Simulation summary

BaHf2O5 [I4/mcm, no. 140] by r2SCAN meta-GGA → density 8.80 g/cm³, energy above competing phases 241 meV/atom, cohesive energy 7.09 eV/atom
K2FeAlO4 [Pc, no. 7] by DFT (PBE) → largest atomic moment 3.54 μB, magnetisation 0.00 T, lead of parallel spins over the best other order -17 meV per magnetic atom
TaNF [P63/mmc] by r2SCAN meta-GGA → net magnetic moment 0.00 μB/atom
Gd2ZnTe4 [Fd-3m] by r2SCAN meta-GGA → density 6.19 g/cm³, energy above competing phases 55 meV/atom, cohesive energy 3.95 eV/atom, states at Fermi level 0.01 per eV per atom